r²SCAN shifted to the HSE06 gap predicts that TlSr2OsO6 (No. 1) has a refractive index at long wavelengths of 3.01, an electronic permittivity of 9.05, a refractive index at 589 nm of 2.95, a birefringence at long wavelengths of 0.412, a birefringence at 589 nm of 0.497 and an onset of direct absorption at 1 per μm of 1.04 eV. r2SCAN gives NiRh2Pt (I4/mmm) a volume of 13.5 Å³ per atom. r2SCAN predicts that Ba2NbN3 (C2/c) has a bulk modulus of 67 GPa. r2SCAN predicts that Ni2RhPt6 (No. 12) has a states at the Fermi level per eV per atom of its element (Ni 3d) of 0.32, a states at the Fermi level per eV per atom of its element (Rh 4d) of 1.26 and a states at the Fermi level per eV per atom of its element (Pt 5d) of 0.67. r2SCAN predicts that VRh2Pt4 (No. 12) has a volume of 14.5 Å³ per atom. r²SCAN+U predicts that AlCrGeO6 (P42nm) has a bulk modulus of 240 GPa. r2SCAN gives Sr3Ca2Mg (No. 65) a plasma frequency of 2.47 eV, a rms Fermi velocity of 2.92 ×10⁵ m/s, a resistivity times mean free path of 26.1 ×10⁻¹⁶ Ω m², a lowest plasma frequency of 2.19 eV, a highest plasma frequency of 2.62 eV and a resistivity times mean free path along best axis of 23.5 ×10⁻¹⁶ Ω m². r²SCAN+SOC predicts that BaZn2Ti2O7 (No. 44) has a valence spin splitting of 10 meV and a conduction spin splitting of 2 meV. r²SCAN+U gives BaLaNiNbO6 (No. 1) a volume of 13.0 Å³ per atom. r²SCAN+rVV10 gives Cs4Na2BiSb (P-6m2) an electron density of states mass of 0.17 m_e, an effective density of conduction states at 300 K of 1.8e+18 per cm³, a distance to the next conduction band of 1.41 eV, a hole mass of 3.4 m_e, a hole density of states mass of 8.7 m_e and an effective density of valence states at 300 K of 6.4e+20 per cm³. r2SCAN gives MoNi14Cu (P4/mmm) a resistivity times mean free path along worst axis of 17.4 ×10⁻¹⁶ Ω m² and a spin polarisation of current of 32 %. r2SCAN gives SrZnIn6 (No. 123) a mean Bader charge (Sr) of 1.42 e, a mean Bader charge (Zn) of -0.24 e and a mean Bader charge (In) of -0.20 e. r2SCAN gives AuAlBi (No. 129) a formation energy of -0.15 eV per atom. r²SCAN+U+rVV10 gives CrRhBr6 (C2) a net magnetic moment of 0.38 μB per atom. r²SCAN+rVV10 predicts that Cs6VAs4 (P63mc) has a volume of 40.8 Å³ per atom. r²SCAN+rVV10 predicts that MnV2Se4S2 (No. 160) has a field gradient Vzz (Mn) of 0.90 ×10²¹ V/m², a field gradient's asymmetry (Mn) of 0.00, a quadrupole coupling size (Mn) of 7.15 MHz and a highest NQR line (Mn) of 2.14 MHz.